Computed values

1. amorphous 4:1:1 indium-gallium-zinc oxide, In atom (neighbours O at 2.07, 2.08, 2.16, 2.18, 2.51 and 2.60 Å; nearest metal Zn at 3.01 Å; 6.13 Å from the defect) at an O vacancy holding one H (charge 0; as H on metal; the missing O was bonded to 3 In; nearest metals In at 1.9 Å, In at 2.3 Å, In at 2.8 Å, In at 3.1 Å and Ga at 3.1 Å): DFT-r2SCAN (remark: not checked against measurements; a learned potential made the glass; the structure isn't a minimum in HSE06; this method's Ga and In couplings were 30 to 70% too small in two measured radicals; the isotropic part lacks core polarization; this form is never the stable one in HSE06) A_iso(¹¹⁵In) 88.4 MHz, principal value of A(¹¹⁵In) with the smallest magnitude 86.3 MHz, ¹¹⁵In A-tensor principal value (middle by absolute value) 86.7 MHz, principal value of A(¹¹⁵In) with the largest magnitude 92.3 MHz